1. Mn2FeCr3O8 (space group R-3m): r2SCAN+U total magnetic moment per atom 0.0 μ_B/atom; vs experimental value: MnFe0.5Cr1.5O4 (alloy, spinel, Fd-3m): saturation moment per atom = 0.111 μB
2. (001) YIr4B4 surface (space group P42/nmc): RPBE (remark: on (001), nearest to Ir and Y) RPBE dissociative adsorption energy of CH4 (adjacent fragments) 0.35 eV
3. Ga2Si2O7 (space group P21/c): DFT (r2SCAN) (remark: without LO-TO splitting) top zone-centre optical mode 1196 cm-1
4. (001) Pt3Sn2 surface (space group Pnma): DFT (r2SCAN) WF 4.9 eV
5. TaPd5Be4 (space group P4/mmm): DFT (r2SCAN) E_f -0.5 eV atom⁻¹
6. SrBiO3 (space group R3): hybrid DFT (HSE06) calculated smallest valence-to-conduction band separation at the same k-point 2.96 eV, calculated band-gap energy (incl. SOC) 2.89 eV
7. Ca4Al2Si2O11 (space group C2): r2SCAN+rVV10 E_f -3.4 eV atom⁻¹
8. (001) Sc3Mg4Al surface (space group Immm): DFT (r2SCAN) Ead (intact H2, r2SCAN) -0.35 eV